1. Ba$_3$Al$_{10}$TiO$_{20}$ in C2/m: HSE high-frequency dielectric constant 3.05, refractive index n 1.75, linear birefringence 0.049, below-gap reflectance 0.074, electronic contribution to the polarizability 40.8 Å³ per formula unit
2. Sr$_2$MnGe$_2$O$_7$ melilite: r²SCAN+U energy above the hull (EAH) 0.0 meV atom⁻¹, mass density 4.42 g/cm^3
3. SrGeSe$_2$ in C2/c: r²SCAN+rVV10 specific heat at constant volume at 298 K 0.304 J g⁻¹ K⁻¹
4. MgHfNi$_2$Bi$_2$ in I$\bar{4}$2d: HSE06+SOC Seebeck coefficient S (undoped, DOS scattering, 300 K) 436 μV K⁻¹, Seebeck coefficient S (undoped, DOS scattering, 600 K) 223 μV K⁻¹, Seebeck coefficient S (undoped, DOS scattering, 900 K) 152 μV K⁻¹
5. thulium pentaphosphide (TmP$_5$) in P2$_1$/m: r²SCAN+SOC (remark: The undoped crystal's own electrons and holes change the coefficient by 10 μV/K or more up to 10¹⁹ per cm³ at 600 K and up to 10²⁰ at 900 K, and the second set's often at heavier doping and lower temperature too. Those values, of which some even have their sign reversed, hang on the gap, and on giving electrons and holes the same relaxation time. r2SCAN usually makes a gap too narrow. In the DFT code and without spin-orbit coupling, HSE06 gives these bands a gap of 0.69 eV) intrinsic σ/τ at room temperature 0.0027 ×10¹⁸ per Ω m s, intrinsic σ/τ at 600 K 0.17 ×10¹⁸ per Ω m s, intrinsic σ/τ at 900 K 0.90 ×10¹⁸ per Ω m s
6. Ca$_4$Ti$_4$GeSi$_3$O$_{20}$ in P1: r²SCAN (remark: signs depend on the cell's orientation) r22 (ionic) -30.7 pm/V, r21 (ionic) 15.6 pm/V, r62 (ionic) 11.7 pm/V, r12 (ionic) -11.1 pm/V, r61 (ionic) -6.45 pm/V, r11 (ionic) 6.24 pm/V
7. Cs$_2$Ag$_2$TiS$_4$ in P4$_2$/mcm: HSE high-frequency dielectric constant 4.45, refractive index n 2.11, linear birefringence 0.156, below-gap reflectance 0.127, electronic contribution to the polarizability 31.3 Å³ per formula unit
8. YCu$_8$In$_3$ in R3m: r²SCAN phonon energy at which the cumulative resistivity at 77 K reaches 50% of its total 11 meV
9. Ti2GeSi in Amm2: r²SCAN resistivity ρ$_a$ at room temperature 22 μΩ·cm, ρ$_b$(300 K) 26 μΩ·cm, resistivity ρ$_c$ at room temperature 30 μΩ·cm
10. LiMgAsO4 in Pnma, at 300 K: r²SCAN phononic part of the thermal conductivity for heat flow along the crystallographic a axis 2.5 W/m·K, lattice thermal conductivity κ$_l$ in the b direction 4.0 W/m·K, c-axis lattice thermal conductivity 3.7 W/m·K
11. manganese niobate (MnNb$_2$O$_6$) in Pbcn: r²SCAN+U and HSE06 high-frequency dielectric constant 4.83, ionic contribution to the dielectric constant 17.8, refractive index n 2.20, linear birefringence 0.109, below-gap reflectance 0.140, electronic contribution to the polarizability 14.2 Å³ per formula unit
12. Ca$_3$Mn$_2$Si$_3$O$_{12}$ in I4$_1$/a: r²SCAN+U root mean square atomic displacement (Ca, ∥ c, 298 K) 0.076 Å, rms displacement of Ca perpendicular to c at 298 K 0.079 Å, root mean square atomic displacement (Mn, ∥ c, 298 K) 0.062 Å, rms displacement of Mn perpendicular to c at 298 K 0.064 Å, root mean square atomic displacement (Si, ∥ c, 298 K) 0.062 Å, rms displacement of Si perpendicular to c at 298 K 0.066 Å